Calculated properties

LaIrSn (space group P-62m), (10-10) surface, 6.4 Å film by SG4 → density of states within about 0.2 eV of the Fermi level 0.765 states/eV per atom
BaPdSiGe2 (space group I4mm), (100) surface, 6.8 Å film by DFT-r2SCAN (remark: doubtful) → density of states within about 0.2 eV of the Fermi level 0.458 states/eV per atom
V2WSi6 (space group C222) by OFR2 → density of states within about 0.2 eV of the Fermi level 0.448 states/eV per atom
PtB(100) surface (space group I4/mmm), thickness t = 3.8 Å by DFT-r2SCAN (remark: doubtful) → density of states within about 0.2 eV of the Fermi level 0.418 states/eV per atom
AgSnBi (space group R-3m) by PBEsol+D3(BJ) → density of states within about 0.2 eV of the Fermi level 0.304 states/eV per atom
BaCaZn, (100)-oriented film, ≈14-Å-thick layer with the outermost Ca substituted by Mg, indices in the ordered crystal's lattice basis by DFT-HSE06 → density of states within about 0.2 eV of the Fermi level 0.832 states/eV per atom
LaYAl2 (space group P4/mmm) by DFT-HSE06 → density of states within about 0.2 eV of the Fermi level 0.331 states/eV per atom, mean Fermi velocity 5.853 10⁵ m/s
Fe2C, (010)-oriented film, around 10 angstroms thick, outermost iron swapped out for chromium by DFT-HSE06 → density of states within about 0.2 eV of the Fermi level 0.234 states/eV per atom, spin polarisation near the Fermi level 18.28 %, largest spin moment on one atom 3.113 μB
Hf2Ga5(100) surface (space group P4/mbm), thickness t = 9.3 Å by DFT-r2SCAN → density of states within about 0.2 eV of the Fermi level 0.684 states/eV per atom
Sc6Si2C(111) surface (space group Fm-3m), thickness t = 5.0 Å by DFT-PBEsol → density of states within about 0.2 eV of the Fermi level 1.340 states/eV per atom
LaIrGe(11-20) surface (space group P6_3/mmc), thickness t = 8.5 Å by DFT-HSE06 → density of states within about 0.2 eV of the Fermi level 0.431 states/eV per atom
LaFe2Si (space group R3m) by mBEEF → density of states within about 0.2 eV of the Fermi level 0.836 states/eV per atom, mean Fermi velocity 2.355 10⁵ m/s, spin polarisation near the Fermi level 16.95 %, largest spin moment on one atom 1.893 μB
AgSn5(010) surface (space group Cmmm), thickness t = 14.7 Å by DFT-PBEsol (remark: doubtful) → density of states within about 0.2 eV of the Fermi level 0.518 states/eV per atom
CoV, (110)-oriented film, ~10 Å thick by DFT-PBEsol → density of states within about 0.2 eV of the Fermi level 1.126 states/eV per atom, spin polarisation near the Fermi level 45.94 %, largest spin moment on one atom 1.250 μB
Ir3RhIn4 (space group I4/mmm), (100) surface, 4.6 Å film by DFT-r2SCAN (remark: doubtful) → density of states within about 0.2 eV of the Fermi level 0.842 states/eV per atom
MgZrPtPd (space group F-43m) by DFT-PBEsol → density of states within about 0.2 eV of the Fermi level 0.621 states/eV per atom, mean Fermi velocity 5.398 10⁵ m/s, shear modulus (Hill average) 38.93 GPa, Young's modulus (Hill average) 107.5 GPa, elastic constant C11 177.7 GPa, elastic constant C12 137.0 GPa